[PBEsol] La5ZnPb3 (space group P63/mcm), +1.6% biaxial strain in the (0001) plane: electronic density of states near the Fermi level (within about 0.4 eV) = 1.137 states/eV per atom, strain energy E_s = 5.734 meV per atom, average in-plane stress (tensile positive) = 1.880 GPa
[LDA] Au3CuSc4 (space group P4/mmm, no. 123), +1.5% biaxial strain in the (001) plane: electronic density of states near the Fermi level (within about 0.2 eV) = 0.820 states/eV per atom
[DD-PBE0] AsBa2BiO6 (space group R-3, no. 148), on the lattice of Ba2BiSbO6: calculated min. direct gap = 3.265 eV
[GW (G0W0 from r2SCAN)] Mg4CdHgSe6 (space group P1): calculated energy band gap = 2.88 eV
[PBEsol] K4NiPdSe4 (space group C2/m), on the lattice of K4NiPdTe4: calculated energy band gap = 0.29 eV
[BEEF-vdW] Co2Ga2IrMn2Pd (space group Pmmm, no. 47): calculated energy band gap = 0.00 eV
[PBEsol] Ir5Ni3 (space group I-4m2, no. 119): V/N = 12.8 A^3/atom
[MACE-MPA-0 (machine-learned potential)] AlMo3Nb3Zr (space group R3, no. 146) (remark: without LO-TO splitting): highest-frequency Γ mode without LO–TO splitting = 250 cm^-1
[PBEsol+DMFT] Ba3Nb2SnO9 (space group P-3m1): calculated energy band gap = 0.00 eV
[LDA] Nb3FeCu (space group Fmmm): electronic density of states near the Fermi level (within about 0.2 eV) = 1.212 states/eV per atom
[PET-OMat-S (machine-learned potential)] Au2FeN2Ni5 (space group I4/mmm, no. 139): bulk modulus B_0 = 189 GPa
[PBEsol] N2PbTi4Zn (space group P-6m2, no. 187), -0.8% biaxial strain in the (0001) plane: electronic density of states near the Fermi level (within about 0.2 eV) = 0.589 states/eV per atom, strain energy E_s = 0.999 meV per atom, average in-plane stress (tensile positive) = -1.619 GPa